## Ru(Me-amd)2(CO)2 adsorbed on Ru(0001) precovered with 23.9 B per nm², 1.59 nm² cell, Me-amd: N,N'-dimethylacetamidinate
optB88-vdW//rev-vdW-DF2 results
remark: the same calculation in rev-vdW-DF2 missed its lab check on clean surfaces; the surface itself rearranges; the search may have missed a lower arrangement of the layer; the clean surface was searched harder than the layer; it binds differently on the clean surface
ΔΔE_ads vs. clean surface (positive = weaker binding): 1.68 eV

## SiHI2 adsorbed on Si-terminated C54-TiSi2(111) precovered with 3.9 (Cp) per nm², 1.82 nm² cell
RPBE//rev-vdW-DF2 results
remark: the same calculation in rev-vdW-DF2 missed its lab check on clean surfaces; the layer rearranges into a higher form than its reference, and a lower one may exist; an adsorbed state may be short-lived; the layer has a lower arrangement that the search missed; the clean surface's cell may differ in width
ΔΔE_ads vs. clean surface (positive = weaker binding): 1.73 eV